We ran DFT-PBEsol on rhombohedral GeTe (#160) (polar rhombohedral structure, in compression along [10-10], other stresses relaxed) (remark: past the first instability in r2SCAN) and found that its true stress in compression at 20% strain is 7.77 GPa, its true stress in compression at 21.5% strain is 7.95 GPa, its true stress in compression at 22% strain is 8.05 GPa, its true stress in compression at 23% strain is 7.74 GPa and its true stress in compression at 24% strain is 4.60 GPa.